DFT results

[BEEF-vdW (VASP)] oxygen on Ir(111) at -2% strain: O adsorption energy at 1/4 ML = -1.38 eV, O adsorption energy from 1/4 to 1/2 ML = -1.02 eV, O adsorption energy from 1/2 to 1 ML = 0.0446 eV, change in work function at 1/4 ML = 0.56 eV, upright O vibration at 1/4 ML = 487 cm⁻¹
[PET-MAD (a learned potential)] O–Si(IV)–O jump of nitrogen around site 59 (∠Si–O–Si = 133° and 174°) in model A of amorphous SiO2 strained by +4.5%: formation energy relative to the atom in crystalline Si = 3.36 eV, energy change in the hop = 0.918 eV